{"formula": "tetragonal Ge2NiPd2V", "sg": "P-4m2", "xc": "GGA-PBEsol", "lowest optical phonon at the zone centre (negative if imaginary) [cm⁻¹]": 64.89}
{"formula": "tetragonal Ca4NSb2", "sg": "I4/mmm", "xc": "GGA-PBEsol", "lowest optical phonon at the zone centre (negative if imaginary) [cm⁻¹]": 75.17}
{"formula": "orthorhombic AsMgPd2", "sg": "Pnma", "xc": "PET-MAD-S 1.6 (machine-learned potential)", "lowest optical phonon at the zone centre (negative if imaginary) [cm⁻¹]": 60.20}
{"formula": "CdSnZnO3", "sg": "P21/m", "xc": "SevenNet-l3i5 (machine-learned potential)", "lowest optical phonon at the zone centre (negative if imaginary) [cm⁻¹]": 49.13}
{"formula": "tetragonal BiGaSn", "sg": "I4mm", "xc": "PET-OMat-S (machine-learned potential)", "lowest optical phonon at the zone centre (negative if imaginary) [cm⁻¹]": 30.19}
{"formula": "ScIn3GaN5", "sg": "Imm2", "xc": "MACE-MPA-0 (machine-learned potential)", "lowest optical phonon at the zone centre (negative if imaginary) [cm⁻¹]": 72.26}
{"formula": "monoclinic nickel metasilicate", "sg": "C2/c", "xc": "GGA-PBEsol", "lowest optical phonon at the zone centre (negative if imaginary) [cm⁻¹]": 94.50}
{"formula": "Pb5S2Se3", "sg": "Immm", "xc": "PET-OMat-S (machine-learned potential)", "lowest optical phonon at the zone centre (negative if imaginary) [cm⁻¹]": -32.63}
{"formula": "LaYP2", "sg": "R-3m", "xc": "GGA-PBEsol", "lowest optical phonon at the zone centre (negative if imaginary) [cm⁻¹]": 119.0}
{"formula": "tetragonal CdSe5Sn4", "sg": "I4/m", "xc": "GGA-PBEsol", "lowest optical phonon at the zone centre (negative if imaginary) [cm⁻¹]": 17.71}
{"formula": "rhombohedral Al2As5B2Ga", "sg": "R3m", "xc": "GGA-PBEsol", "lowest optical phonon at the zone centre (negative if imaginary) [cm⁻¹]": 49.80}
{"formula": "tetragonal ordered Ta0.5Nb0.5W", "sg": "P4/mmm", "xc": "GGA-PBEsol", "lowest optical phonon at the zone centre (negative if imaginary) [cm⁻¹]": 117.9}
{"formula": "rhombohedral O6Pb3Sn", "sg": "R-3", "xc": "MACE-MPA-0 (machine-learned potential)", "lowest optical phonon at the zone centre (negative if imaginary) [cm⁻¹]": 58.02}
{"formula": "orthorhombic CoCrP2", "sg": "Pmc2_1", "xc": "GGA-PBEsol", "lowest optical phonon at the zone centre (negative if imaginary) [cm⁻¹]": 185.5}
{"formula": "monoclinic CsSe2V", "sg": "C2/c", "xc": "GGA-PBEsol", "lowest optical phonon at the zone centre (negative if imaginary) [cm⁻¹]": 38.26}
{"formula": "monoclinic Ca3Ga4Ni2", "sg": "C2/m", "xc": "PET-OMat-S (machine-learned potential)", "lowest optical phonon at the zone centre (negative if imaginary) [cm⁻¹]": 52.64}
{"formula": "tetragonal Ni4SmSn2", "sg": "I4/mcm", "xc": "MACE-MPA-0 (machine-learned potential)", "lowest optical phonon at the zone centre (negative if imaginary) [cm⁻¹]": 61.77}
{"formula": "hexagonal Ca2Cu3Ge", "sg": "P6_3/mmc", "xc": "GGA-PBEsol", "lowest optical phonon at the zone centre (negative if imaginary) [cm⁻¹]": 90.14}
{"formula": "tetragonal ScSe4Y4", "sg": "I4/m", "xc": "SevenNet-l3i5 (machine-learned potential)", "lowest optical phonon at the zone centre (negative if imaginary) [cm⁻¹]": 44.58}
{"formula": "tetragonal LaMg2Pt2", "sg": "I4/mmm", "xc": "SevenNet-l3i5 (machine-learned potential)", "lowest optical phonon at the zone centre (negative if imaginary) [cm⁻¹]": 54.25}
{"formula": "monoclinic F6InPt", "sg": "C2/m", "xc": "optB88-vdW", "lowest optical phonon at the zone centre (negative if imaginary) [cm⁻¹]": 62.64}
{"formula": "monoclinic Al2Ba3Ge4", "sg": "C2/m", "xc": "GGA-PBEsol", "lowest optical phonon at the zone centre (negative if imaginary) [cm⁻¹]": 55.49}
{"formula": "Nb3CrAl2C2", "sg": "P3m1", "xc": "PET-OMat-S (machine-learned potential)", "lowest optical phonon at the zone centre (negative if imaginary) [cm⁻¹]": 83.25}
{"formula": "tetragonal Rh5Ru4", "sg": "I4/mmm", "xc": "GGA-PBEsol", "lowest optical phonon at the zone centre (negative if imaginary) [cm⁻¹]": 157.5}
{"formula": "tetragonal Ga2NiV", "sg": "P4/mmm", "xc": "GGA-PBEsol", "lowest optical phonon at the zone centre (negative if imaginary) [cm⁻¹]": 142.1}
{"formula": "monoclinic Al2Cu4Zr3", "sg": "C2/m", "xc": "MACE-MPA-0 (machine-learned potential)", "lowest optical phonon at the zone centre (negative if imaginary) [cm⁻¹]": 18.40}
{"formula": "rhombohedral AcBrFI", "sg": "R3m", "xc": "rVV10", "lowest optical phonon at the zone centre (negative if imaginary) [cm⁻¹]": 71.78}
{"formula": "trigonal FMnSe", "sg": "P3m1", "xc": "rVV10", "lowest optical phonon at the zone centre (negative if imaginary) [cm⁻¹]": 133.6}
{"formula": "monoclinic Cu2GePd6", "sg": "C2/m", "xc": "PET-OMat-S (machine-learned potential)", "lowest optical phonon at the zone centre (negative if imaginary) [cm⁻¹]": 47.01}
{"formula": "tetragonal F4Fr2Mg", "sg": "I4/mmm", "xc": "GGA-PBEsol", "lowest optical phonon at the zone centre (negative if imaginary) [cm⁻¹]": 48.58}
{"formula": "monoclinic ordered Hf0.5Ti0.5S2", "sg": "C2/m", "xc": "rVV10", "lowest optical phonon at the zone centre (negative if imaginary) [cm⁻¹]": -102.3}
{"formula": "orthorhombic BPt2", "sg": "Fddd", "xc": "GGA-PBEsol", "lowest optical phonon at the zone centre (negative if imaginary) [cm⁻¹]": 37.70}